Simulation summary

Within DFT-PBEsol, CrB-type ScGa(100) (film thickness 7.9 Å) is found to have a computed E_g of 0.00 eV.

Within r²SCAN+SOC, a neutral Hf vacancy in HfZrTi2N4 in P4/mmm (32-atom cell, from the pure elements) is found to have an E_f of 3.12 eV.

Ga substituting for Ge (site 2 of 5) in Sn6Ge5Si in P3m1 (1 in 15) was studied in optPBE-vdW (remark: doubtful: it includes the strain energy of another functional's geometry), where its substitution energy equals -0.44 eV.

Within DFT-PBEsol, C2 Cr4 P1 Zn1(11-20) in P-6m2, hexagonal (film thickness 7.2 Å) is found to have a D(E) averaged from about 0.2 eV below to about 0.2 eV above E_F of 0.773 states/eV per atom, a degree of spin polarisation around E_F of 5.44 % and a largest single-site spin moment (m_max) of 1.861 Bohr magnetons.

Within DFT-PBEsol, Ba1 Ca2 In2 Mg2(11-20) in R-3m, rhombohedral (film thickness 12.7 Å) is found to have a work function of 3.38 eV.

2H-ScCuO2 in P63/mmc, hexagonal was studied in TASK, where its computed max. energy gap near E_F equals 3.123 eV and its computed E_gap (HOMO-LUMO) equals 3.123 eV. In experiments on ScCuO2 (phase not stated), the optical gap is 3.3 eV.

Within DFT-HSE06, As6 Br1 Ca4 Cl1 O24 Pb6 in P-3, trigonal is found to have an electron band mass of 0.93 m_0.

Al2 Sc3 Zn4(001) in C2/m, monoclinic (film thickness 21.8 Å) was studied in HSE03, where its D(E) averaged from about 0.2 eV below to about 0.2 eV above E_F equals 0.475 states/eV per atom.